Mo₃Nb (#65) by DFT-r2SCAN => density of states within about 0.2 eV of the Fermi energy 0.459 states/eV per atom, ⟨vF⟩ 7.295 10⁵ m/s
AsIn₃Sb₂ (#156) by DFT-PBEsol (remark: doubtful) => density of states within about 0.2 eV of the Fermi energy 0.039 states/eV per atom
NTaV (#129) by DFT-PBE => density of states within about 0.2 eV of the Fermi energy 0.489 states/eV per atom
antiperovskite CCdNi₃, on the lattice of Ni3CdN by DFT-PBE => density of states within about 0.2 eV of the Fermi energy 0.810 states/eV per atom, largest on-site spin moment 0.000 μB
TiW₂ (#164) by LDA+SOC => density of states within about 0.2 eV of the Fermi energy 1.044 states/eV per atom, ⟨vF⟩ 3.626 10⁵ m/s
MoSb (#187) by DFT-PBE => density of states within about 0.2 eV of the Fermi energy 0.529 states/eV per atom, ⟨vF⟩ 4.868 10⁵ m/s
CrB-type nickel monoboride, at 12 GPa by LDA (VWN) => density of states within about 0.2 eV of the Fermi energy 0.267 states/eV per atom, ⟨vF⟩ 4.989 10⁵ m/s
D022 titanium trialuminide, +0.75% biaxial strain in the (001) plane by DFT-PBE => density of states within about 0.2 eV of the Fermi energy 0.451 states/eV per atom, ⟨vF⟩ 4.484 10⁵ m/s, strain energy per atom 1.595 meV/atom, average in-plane normal stress (+ tensile, − compressive) 1.880 GPa
L12 scandium trialuminide by revTPSS => density of states within about 0.2 eV of the Fermi energy 0.315 states/eV per atom, ⟨vF⟩ 7.580 10⁵ m/s
fluorite-type platinum dialuminide (#225) by DFT-PBE => density of states within about 0.2 eV of the Fermi energy 0.398 states/eV per atom, ⟨vF⟩ 9.858 10⁵ m/s
Rh (rhodium) by DFT-PBE => density of states within about 0.2 eV of the Fermi energy 1.374 states/eV per atom, ⟨vF⟩ 5.817 10⁵ m/s
BLuRh₃ (#221) by vdW-DF => density of states within about 0.2 eV of the Fermi energy 0.748 states/eV per atom